Calculated properties

Calculations on orthorhombic perovskite zinc metagermanate (100) (d_slab = 10.1 Å) with DFT-HSE06 yield a calculated smallest direct gap of 3.417 eV. With PBEsol+DMFT, we obtain for 1T-NbS2 in P-3m1 a largest long-lived d-shell local moment in the paramagnetic state of 0.165 μ_B and a maximum equal-time d-shell moment of 1.674 μ_B.